Q: What does transition-state theory on ωB97M-V//r2SCAN+rVV10 give for bis(ethylcyclopentadienyl)ruthenium adsorbed on a full inhibitor layer of aniline (bound by aniline + OH* → C6H6N* + H2O; 4.6 per nm²) on hydroxylated monoclinic HfO2(-111), with 2.3 terminal OH and 2.3 bridging OH per nm² (1.31 nm² cell, gas at 10 Pa) (remark: not checked against measurements; with estimated vibrations)?
A: The log10 of the equilibrium fractional coverage of the molecular (non-dissociated) precursor state at 250 °C, ignoring its reactions is -8.1.

Q: What does optB88-vdW//r2SCAN+rVV10 give for the reaction [C4H9S]* + CCTBA → [C4H9S]Co2(CO)5(C6H10)* + CO (CCTBA = dicobalt hexacarbonyl tert-butylacetylene) at a full inhibitor layer of butanethiol (bound by BuSH → C4H9S* + ½ H2; 5.6 per nm²) on clean TiN (100) facet (1.78 nm² supercell) (remark: not checked against measurements; from a constrained structure, not a true saddle; its electronic state is in doubt; the reference layer relaxed to a lower form)?
A: The activation barrier from the adsorbed state is 6.31 eV.

Task: estimate the r2SCAN+rVV10 result for bis(cyclopentadienyl)ruthenium adsorbed on α-cristobalite SiO2(101) surface with 4.9 NH2 groups per nm² (1.63 nm² supercell) (remark: the slab has a lower form; the surface is metastable, as it has a lower form).
Answer: shortest C–H distance between the molecule and the surface (C in the molecule, H in the surface) 2.48 Å and net Bader charge on the adsorbed molecule 0.02 e

Task: estimate the optB88-vdW//r2SCAN+rVV10 result for the reaction F* + Hf(OtBu)4 → OtBu* + HfF(OtBu)3 (Hf(OtBu)4 = tetrakis(tert-butoxo)hafnium) on amorphous Si3N4 with 4.3 F and 4.3 NH per nm² (1.16 nm² cell) (remark: r2SCAN+rVV10 missed its lab check on barriers; crowded by its periodic images; its edge-sharing tetrahedra may be unusually reactive; one patch of a glass that a learned potential made; the slab has a lower form).
Answer: activation barrier from the adsorbed state 1.28 eV and ETS − E(separated reactants) -0.33 eV

Task: estimate the transition-state theory on optB88-vdW//r2SCAN+rVV10 result for the reaction Ru(tmm)(CO)3 → C7H5O3Ru* + H* (by C-H scission; Ru(tmm)(CO)3 = tricarbonyl(trimethylenemethane)ruthenium) at a full inhibitor layer of acetic acid (bound by AcOH → C2H3O* + O* + ½ H2; 3.9 per nm²), less one molecule per cell, on Mo(110) (clean surface) (10 Pa gas pressure, 1.54 nm² cell) (remark: not checked against measurements; no path to this product was searched; with estimated vibrations).
Answer: log10(k_rev/s⁻¹) at 250 °C 4.4

Task: estimate the transition-state theory on optB88-vdW//r2SCAN+rVV10 result for bis(ethylcyclopentadienyl)ruthenium adsorbed on a full inhibitor layer of (3-aminopropyl)triethoxysilane (bound by APTES → SiC9H22NO3* + ½ H2; 1.3 per nm²), less one molecule per cell, on Ru(0001) (clean surface) (10 Pa gas pressure, 1.57 nm² cell) (remark: not checked against measurements; with estimated vibrations).
Answer: log10 of the equilibrium fractional coverage of the molecular (non-dissociated) precursor state at 250 °C, ignoring its reactions 0.0

Q: What does rev-vdW-DF2//r2SCAN+rVV10 give for dicobalt hexacarbonyl tert-butylacetylene adsorbed on Co(0001) (clean surface) (1.47 nm² supercell) (remark: this method missed its lab check on desorption)?
A: The adsorption energy for molecular (undissociated) adsorption, negative if favourable is -4.37 eV.

Task: estimate the HSE06-D3(BJ)//r2SCAN+rVV10 result for the reaction Ru(tmm)(CO)3 → RuC7H6O3* (in which its C bonds to the surface's O; Ru(tmm)(CO)3 = tricarbonyl(trimethylenemethane)ruthenium) on bare amorphous Al2O3 (1.11 nm² cell) (remark: r2SCAN+rVV10 missed its lab check on barriers; one patch of a glass that a learned potential made).
Answer: ETS − E(separated reactants) -0.79 eV

Task: estimate the transition-state theory on rev-vdW-DF2//r2SCAN+rVV10 result for tricarbonyl(trimethylenemethane)ruthenium adsorbed on a full inhibitor layer of imidazole (bound by imidazole → C3H3N2* + ½ H2; 6.1 per nm²), less one molecule per cell, on Cu(111) (clean surface) (10 Pa gas pressure, 1.48 nm² cell) (remark: not checked against measurements; with estimated vibrations).
Answer: log10 of the equilibrium fractional coverage of the molecular (non-dissociated) precursor state at 250 °C, ignoring its reactions -9.9

Task: estimate the transition-state theory on r2SCAN+rVV10 result for MoF6 adsorbed on a full inhibitor layer of ethanol (bound by EtOH → C2H5O* + ½ H2; 6.7 per nm²), less one molecule per cell, on bare W(110) (1.48 nm² cell, gas at 10 Pa) (remark: not checked against measurements; each molecule is taken to wait as the bound ion; the adsorbed precursor is ionized, so this holds only at about one per cell; the reference layer relaxed to a lower form; with estimated vibrations).
Answer: log10 of the equilibrium fractional coverage of the molecular (non-dissociated) precursor state at 400 °C, ignoring its reactions 0.0

Q: What does r2SCAN+rVV10 give for tetrakis(ethylmethylamido)hafnium adsorbed on H-passivated Si(110) with a single H bonded to every outermost Si atom (1.25 nm² supercell) (remark: crowded by its periodic images)?
A: The min. d(H···H) between adsorbate and surface is 2.08 Å.

Q: What does transition-state theory on rev-vdW-DF2//r2SCAN+rVV10 give for the reaction RuCpEt(CO)2 → Ru(C5H5)Et(CO)* + CO* (RuCpEt(CO)2 = dicarbonyl(cyclopentadienyl)(ethyl)ruthenium) on disordered RuO2 adlayer on Ru(0001) with surface OH coverage of 3.8 per nm² (model of native RuOx on Ru) (10 Pa gas pressure, 1.57 nm² cell) (remark: this method missed its lab check on sticking probabilities; its electronic state is in doubt; one patch of a glass that a learned potential made; with estimated vibrations)?
A: The log10 of the first-order rate constant for reaction of the adsorbed species, in s⁻¹, at 250 °C is 1.3.

Q: What does transition-state theory on ωB97M-V//r2SCAN+rVV10 give for the reaction O-H* + TiCl4 → O-TiCl3* + HCl at a full inhibitor layer of acetylacetone (enol) (bound by Hacac + OH* → C5H7O2* + H2O; 2.0 per nm²), less one molecule per cell, on amorphous TiO2 with 4.1 OH per nm² (1.46 nm² cell, gas at 10 Pa) (remark: not checked against measurements; one patch of a glass that a learned potential made; with estimated vibrations)?
A: The kB T² d ln k/dT for the reaction from the adsorbed state at 250 °C is 0.68 eV, the log10 of the first-order rate constant for reaction of the adsorbed species, in s⁻¹, at 250 °C is 6.5, the log10(k_rev/s⁻¹) at 250 °C is 7.7 and the decadic logarithm of the reaction probability per incident molecule at 250 °C is -1.1.

Q: What does r2SCAN+rVV10 give for the reaction hexyne → C6H9* + H* (by C-H scission, on the surface's metal atoms; hexyne = 3-hexyne) on uncovered cubic TaN(100) in a distorted form (1.54 nm² supercell) (remark: a structure isn't fully relaxed; the ideal slab's distortion is peculiar to this cell)?
A: The Bader net atomic charge of the reacting Ta at the saddle point is 1.87 e, the Bader net atomic charge of the reacting C at the saddle point is -0.27 e and the Bader net atomic charge of the reacting H at the saddle point is -0.16 e.

Task: estimate the transition-state theory on ωB97M-V//r2SCAN+rVV10 result for the reaction Ge-H* + Si3H8 → Ge-SiH2(SiH3)* + SiH4 on H-terminated Si0.5Ge0.5(100)-(2×1) (one H per dimer atom) (10 Pa gas pressure, 1.22 nm² cell) (remark: r2SCAN+rVV10 missed its lab check on sticking probabilities; one random arrangement of the alloy; with estimated vibrations).
Answer: log10 of the first-order rate constant for reaction of the adsorbed species, in s⁻¹, at 250 °C -9.9